Simulation summary

Within r²SCAN ΔSCF on r²SCAN+rVV10 geometries, a surface Ge atom (bonded to 3 Si, and to C of the adsorbate; 0.6 Å below the adsorbate-free surface's top heavy atom) beside intact adsorbed CO2 on clean p(2×2)-reconstructed Si₀.₅Ge₀.₅(100) surface with asymmetric dimers (adsorbate coverage of 0.82 per nm²) (remark: one random arrangement of the alloy; a 3p hole stands in for the 3d one) is found to have a core-level Ge 3d5/2 binding energy (from the vacuum level of the adsorbate-free surface, calibrated to one measured line) of 33.96 eV, a core-level Ge 3d5/2 binding-energy shift (relative to the substrate's own line) of 0.05 eV, an initial-state part of the Ge 3d5/2 shift (relative to the substrate's own line) of -0.06 eV and a final-state (screening) part of the Ge 3d5/2 shift (relative to the substrate's own line) of 0.11 eV.